Calculations on LaCuS₂ [P2₁/c, #14] (-2% uniaxial deformation along [010]) with SevenNet-0 (machine-learned potential) yield an E(ε) − E(0) of 2.111 meV/atom and an applied uniaxial stress (σ > 0 for tension) of -1.644 GPa.
Calculations on HfPtS₂Se₂ [Imm2, #44] with MACE-MPA-0 (machine-learned potential) yield an average volume per atom of 22.9 Å^3/atom.
Calculations on HfZrGe₂O₈ [Pmmm, #47] with DFT (PBE) yield a formation energy from the elements of -2.39 eV/atom.
With WC, we obtain for Pd₂Au₃ [P4/mmm, #123] (remark: doubtful) a density of states N(E) averaged over approximately E_F ± 0.2 eV of 0.461 states/eV per atom.
With LAK, we obtain for SnPbSTe [R3m, #160] a theoretical smallest direct gap of 1.187 eV.
As measured, Pt (Fm-3m) has a shear modulus of 64.1 GPa, a Young's modulus of 171 GPa (fcc, 293 K, static), a C11 of 346.7 GPa (cubic, single crystal) and a C12 of 251 GPa (cubic, single crystal, 298 K). Calculations on Pt (platinum) with DFT (PBEsol) yield a density of states N(E) averaged over approximately E_F ± 0.2 eV of 1.786 states/eV per atom, a Fermi velocity averaged over the Fermi surface of 4.308 10⁵ m/s, a VRH shear modulus G of 67.01 GPa, an E_Hill of 186.7 GPa, a second-order elastic constant C11 of 360.9 GPa and a second-order elastic constant C12 of 255.9 GPa.
With BLYP, we obtain for Ti₂W₅ [Fmmm, #69] (-1% uniaxial deformation along [100]) a density of states N(E) averaged over approximately E_F ± 0.2 eV of 0.901 states/eV per atom, an E(ε) − E(0) of 1.505 meV/atom and an applied uniaxial stress (σ > 0 for tension) of -2.821 GPa.
With DFT (r2SCAN), we obtain for SrGe₂Si₂ [P3̄m1, #164] a formation energy from the elements of -0.13 eV/atom.
With PBE+D3(BJ), we obtain for W3MoSe8 [Imm2] (+0.8% biaxial strain in the (010) plane) an E(ε) − E(0) of 1.695 meV/atom and an average in-plane stress (tensile positive) of 1.783 GPa.
With DFT (PBEsol), we obtain for Hf₃ZrNb₂N₆ [P3̄m1, #164] a density of states N(E) averaged over approximately E_F ± 0.4 eV of 0.346 states/eV per atom.
Calculations on Hg6SeS2Te3 [P31m] with DFT (PBEsol) (remark: without LO-TO splitting) yield a top zone-centre optical mode of 249 cm⁻¹.
Calculations on PbSnSSe [R3m, #160] (-0.8% (0001) biaxial strain) with PET-MAD-S 1.6 (machine-learned potential) yield an E(ε) − E(0) of 0.762 meV/atom and an average in-plane stress (tensile positive) of -0.554 GPa.
Calculations on Li₃Bi (lithium bismuthide) [P6₃/mmc, #194] (-2.4% uniaxial deformation along [0001]) with PET-OMat-S (machine-learned potential) yield an E(ε) − E(0) of 2.691 meV/atom and an applied uniaxial stress (σ > 0 for tension) of -1.764 GPa.
With EAM (force field), we obtain for Ti2TaCo6Al3 [Pmm2] (+0.5% biaxial strain in the (001) plane) an E(ε) − E(0) of 0.264 meV/atom and an average in-plane stress (tensile positive) of 0.614 GPa.
Calculations on Sn5Ge [F222] (-3% biaxial strain in the (001) plane, other dimensions held) with DFT (PBEsol) yield a nearest-neighbor distance averaged over all atoms of 2.879 Å, a smallest first-neighbour distance of germanium of 2.792 Å and a first-shell Ge bond distance (max.) of 3.021 Å.
Calculations on Ag3Cu3AlSn [Pm] (+2.4% biaxial strain in the (001) plane) with PBE+D3(BJ) yield a theoretical energy band gap of 0.00 eV.
Calculations on Mg₃ZnS₄ [Cmmm, #65] with PBE+D3 yield a lowest Γ-point phonon frequency excluding acoustic modes (imaginary reported as negative) of 88.48 cm⁻¹.
With DFT (PBE), we obtain for AuIn₄ [Ccce, #68] (+0.75% (001) biaxial strain) an average volume per atom of 26.2 Å^3/atom.
In experiments on HfAl3 (I4/mmm), a = 3.98 Å (ZrAl3 type (DO23), slightly Al-rich) and the density is 6.31 g/cm³ (X-ray). Calculations on D023 hafnium trialuminide with DFT (r2SCAN) yield an a of 3.973 Å, a c-axis length of 17.06 Å, a mass density of 6.401 g/cm3, a nearest-neighbor distance averaged over all atoms of 2.810 Å, a smallest first-neighbour distance of aluminum of 2.809 Å and a first-shell Al bond distance (max.) of 2.985 Å.
In experiments on unstrained ZnSe (wurtzite, P63mc), the band gap is 2.8 eV (300 K, direct). Calculations on 2H-zinc selenide (-0.75% (0001) biaxial strain) with DFT (PBEsol) yield a theoretical smallest direct gap of 1.279 eV.
Calculations on WMoS₄ [P6̄m2, #187] with PBE+D3(BJ) yield an a of 3.151 Å, a c-axis length of 12.10 Å, a mass density of 6.516 g/cm3, a nearest-neighbor distance averaged over all atoms of 2.403 Å, a smallest first-neighbour distance of tungsten of 2.407 Å and a first-shell W bond distance (max.) of 2.407 Å.
With MACE-MPA-0 (machine-learned potential), we obtain for Zr₂TiSnTe₈ [P2/m, #10] a formation energy from the elements of -0.65 eV/atom.
With BLYP, we obtain for YAlSi₂O₇ [C2/m, #12] an electron effective mass of 0.54 m_0.
Calculations on Li₄In₂SbAs [P4/mmm, #123] with DFT (PBE) (remark: doubtful: it includes the strain energy of another functional's geometry) yield a formation energy from the elements of -0.34 eV/atom.